{"compound": "AlCuSe4Sn", "space_group": "I-4, no. 82", "system": "aluminum-site silicon (Si_{Al}), at the allowed chemical potentials that minimize its formation energy", "method": "r2SCAN+rVV10 with HSE06 band edges", "formation energy with Fermi level at valence band top (charge +1) [eV]": -0.45, "formation energy with Fermi level at valence band top (charge -1) [eV]": 2.32}
{"compound": "(01-12)-oriented Ba4O6Zr surface", "space_group": "R-3c, no. 167", "system": "terminated by a half layer of Ba over O, from the bulk band edges", "method": "r2SCAN", "ionization energy [eV]": 2.64}
{"compound": "diamond-cubic Ge", "space_group": "Fd-3m", "system": "P on Ge's site, in the growth that favours it most", "method": "r2SCAN with HSE06 band edges", "formation energy with Fermi level in mid gap [eV]": 0.58}
{"compound": "Ni1.5Nb1.5P", "space_group": "I-4, no. 82", "system": "random-alloy phase", "method": "r2SCAN", "remark": "The cell didn't keep the structure that is given, since its atoms moved up to 1.6 Å from their sites, so its values are those of a distorted form", "volume [Å³ per atom]": 13.8}
{"compound": "Ruddlesden-Popper F7K3Zn2", "system": "excess electron self-trapped as a small polaron", "method": "r2SCAN", "remark": "no self-trapped carrier was found", "trapping energy [eV]": 0.00}
{"compound": "β-MgMoO4", "space_group": "C2/m, no. 12", "system": "vacancy on the magnesium sublattice (V_{Mg}), 4g site at (0, 0.18, 0)", "method": "HSE06", "remark": "further charges may be stable", "transition level above valence band (+3/+2) [eV]": 0.62, "transition level below conduction band (+3/+2) [eV]": 4.58, "transition level above valence band (+2/0) [eV]": 1.17, "transition level below conduction band (+2/0) [eV]": 4.02, "transition level above valence band (0/-2) [eV]": 1.87, "transition level below conduction band (0/-2) [eV]": 3.33}
{"compound": "(10-11)-oriented Co2Sn3Te3 surface", "space_group": "R-3, no. 148", "system": "terminated by a half layer of Sn2Te2 over SnTe2", "method": "r2SCAN", "outer atoms move out from slab middle (Te) [Å]": 0.15, "outer atoms move out from slab middle (Sn) [Å]": 0.08}
{"compound": "Sr3ScSb3", "space_group": "P21/c", "system": "(001) surface, ending in Sr over Sb", "method": "r2SCAN+rVV10", "surface energy [J/m²]": 0.62}